Calculated properties

crystal  system  theory  remark  result
monoclinic ZrO2  H–Cl complex (H_{i}–Cl_{O}), charge +1, spin 1/2, on the O site with 3 Zr at a mean 2.09 Å, about C1 symmetry, nucleus: O with 4 Zr at 2.11 to 2.30 Å, 2.11 Å from the atom with the most spin  HSE06  this charge is never the stable one  principal component of A(¹⁷O) with the smallest absolute value 7.38 MHz; intermediate-magnitude principal value of the ¹⁷O hyperfine tensor 10.2 MHz; ¹⁷O principal hyperfine coupling constant (largest in magnitude) -14.3 MHz; core-polarization contribution to the ¹⁷O isotropic hyperfine coupling constant 3.80 MHz
adsorbate-free Ir(111)  N atom (in C4H12N2Si; bonded to 2 C and Si) of reacted SiH2(NMe2)2 (split into C4H12N2Si (on Ir) and 2 × H (on Ir)), at a coverage of 0.98/nm²  PBEsol ΔSCF on r2SCAN+rVV10 geometries  its lab check passed, but had no case like this; other products may be lower  N 1s core-level binding energy (CLBE, Fermi-level reference, aligned to one measured peak) 398.31 eV